Calculated properties

r2SCAN on r2SCAN+rVV10 geometries predicts that a surface Pd atom (bonded to 9 Pd, and to C of the adsorbate; 0.2 Å above the adsorbate-free surface's top heavy atom) beside the adsorbed product of the step AlMe3 → AlMe2* + Me* on clean Pd(111) (coverage 0.95 per nm²) (remark: the product may have lower forms) has a ground-state Bader charge of Pd of 0.07 e and a final-state partial charge on Pd from Bader analysis, including the charge of the core hole of 0.21 e. DFT-r2SCAN predicts that a Pd substitutional on Si in TiSi [Pnma] has a net Bader charge of palladium of -1.68 e, a Pd site moment, m(Pd) of 0 μB, a V_rel of 6.3 Å³, a d_min(Pd-Si) of 2.37 Å and a d_min(Pd-Ti) of 2.63 Å. DFT-r2SCAN gives Pd diffusion via vacancies in AlRh [Pm-3m] (on Al's site, paired with a vacancy of Al) a net Bader charge of the Pd atom in the transition state of -1.93 e, a m_Pd at the TS of 0 μB, a defect relaxation volume in the saddle-point configuration of 4.4 Å³, a closest Pd-Al contact in the saddle-point configuration of 2.31 Å and a closest Pd-Rh contact in the saddle-point configuration of 2.64 Å. DFT-r2SCAN gives Pd diffusion via vacancies in AlOs [Pm-3m] (on Al's site, paired with a vacancy of Al) a net Bader charge of the Pd atom in the transition state of -1.09 e, a m_Pd at the TS of 0 μB, a defect relaxation volume in the saddle-point configuration of 6.4 Å³, a closest Pd-Al contact in the saddle-point configuration of 2.58 Å and a closest Pd-Os contact in the saddle-point configuration of 2.67 Å. DFT-r2SCAN gives a Pd substitutional on N in Ta4N3 [I4/mmm] (vacancy-ordered rock-salt structure, the lowest of the inequivalent sites) a net Bader charge of palladium of -1.47 e, a Pd site moment, m(Pd) of 0 μB, a V_rel of 15.6 Å³, a d_min(Pd-Ta) of 2.42 Å and a d_min(Pd-N) of 3.10 Å. DFT-r2SCAN gives Pd diffusion via vacancies in ZrB2 [P6/mmm] (on Zr's site, paired with a vacancy of Zr) a net Bader charge of the Pd atom in the transition state of -0.30 e, a m_Pd at the TS of 0 μB, a defect relaxation volume in the saddle-point configuration of 2.0 Å³, a closest Pd-B contact in the saddle-point configuration of 2.26 Å and a closest Pd-Zr contact in the saddle-point configuration of 2.69 Å. DFT-r2SCAN predicts that a single interstitial Pd atom in a-Si3N4 (charge -1, mean over cells' lowest sites) (remark: a learned potential made the glass; the guest binds to a flaw of the glass in some cells; charge or spin leaves the guest in some cells) has a QB(Pd) of -0.23 e and a M_tot of 1 μB. DFT-r2SCAN predicts that diffusion of interstitial Pd in W2C [P-31m] has a net Bader charge of the Pd atom in the transition state of -0.50 e, a m_Pd at the TS of 0 μB, a defect relaxation volume in the saddle-point configuration of 15.8 Å³, a closest Pd-C contact in the saddle-point configuration of 2.30 Å and a closest Pd-W contact in the saddle-point configuration of 2.38 Å.